Calculated properties

Calculations on the initial uptake of tricarbonyl(1,3-cyclohexadiene)ruthenium after the inhibitor butanethiol (100 Pa; a full layer wherever it stays) on bare TiN(100) versus amorphous SiO2 with 4.1 OH per nm² (precursor at 10 Pa) with transition-state theory on optB88-vdW//r2SCAN+rVV10 (no better than guessing on published processes) (remark: r2SCAN+rVV10 missed its lab check on sticking probabilities; first steps on ideal surfaces, not a film's selectivity; one patch of a glass that a learned potential made; the limits are for a further step that takes 1 s or no time; the slab has a lower form; this approach missed its lab check on selectivity; uptake on SiO2 may be too low; uptake on TiN(100) is rough) yield a lower limit of log10 of the uptake rate on TiN(100) over that on SiO2 at 150 °C of -63.4, a lower limit of log10 of the uptake rate on TiN(100) over that on SiO2 at 250 °C of -51.4, a lower limit of log10 of the uptake rate on TiN(100) over that on SiO2 at 350 °C of -43.1, an upper limit of the common logarithm of the ratio of the uptake rate on the (100) surface of TiN to that on SiO2 at 150 °C of -55.0, an upper limit of the common logarithm of the ratio of the uptake rate on the (100) surface of TiN to that on SiO2 at 250 °C of -42.9 and an upper limit of the common logarithm of the ratio of the uptake rate on the (100) surface of TiN to that on SiO2 at 350 °C of -36.2.